| formula | case | method | remark | infrared intensity (per cell, field normal to the surface) [km/mol] |
|---|---|---|---|---|
| amorphous SiO2 with 4.1 OH per nm² | band of the Mo-O stretch of O bonded to Mo (one mode per cell) at the reacting site before the step O-H* + O-MoOCl3* → (O)2MoOCl2* + HCl (earlier: MoOCl4 binds at O-H and loses Cl as HCl), 1.5 nm² cell | rev-vdW-DF2 | not checked against measurements; one small patch, and a learned potential made the glass | 0.0 |